## Ag₈Cu₂Mn (C2/m, monoclinic)
r2SCAN meta-GGA results
DOS within ~0.4 eV of EF: 0.292 states/eV per atom
spin polarization P close to the Fermi level: -9.30 %
largest local magnetic moment (spin contribution): 4.413 Bohr magnetons

## TiNbMnRu (P4mm), (110) surface, 6.4 Å film
DFT (PBEsol) results
calculated Eg: 0.00 eV

## AlOY₃ (R-3m, rhombohedral), Sn on the Al site (Sn_Al), 1 in every 7 substituted
r2SCAN meta-GGA results
energy of substitution: -0.52 eV

## rock-salt InP (Fm-3m), Ta substituting for In, 1 in 16
SCAN+rVV10 results
DOS within ~0.4 eV of EF: 0.365 states/eV per atom

## Fe₂MnNi₃ (Amm2, orthorhombic)
HISS results
calculated Eg: 0.00 eV

## AgAlSiTe₄ (I-4, tetragonal), neutral Al-on-Si antisite defect (Al_Si), 35-atom supercell, referenced to the pure elements
r2SCAN meta-GGA results
E_f: -0.49 eV

## lead dioxide (110) surface (C2/m, monoclinic), 8.8 Å thick
DFT-LDA results
valence band maximum below the vacuum level: 6.90 eV

## CsLaTe₂ (11-20) surface (R-3m, rhombohedral), 7.0 Å thick
SevenNet-0 (machine-learned potential) results
surface energy: 0.41 J/m2

## Zr2AgAl (P4/mmm)
r2SCAN meta-GGA results
a-axis lattice constant: 3.059 Å
c lattice constant: 8.278 Å

## La₄SSbSe₂ (Fmmm, orthorhombic)
r2SCAN meta-GGA results
calculated Eg: 0.00 eV

## Au₂BaBiIn (100) surface (I-4m2, tetragonal), 7.0 Å thick
HSE06 hybrid DFT results
work function Φ: 3.66 eV

## IrPd₃Sc₂Si₄ (C222, orthorhombic), Ag on the Pd site (Ag_Pd) (4-fold site), 1 in every 9 substituted
DFT (PBEsol) results
energy of substitution: 1.85 eV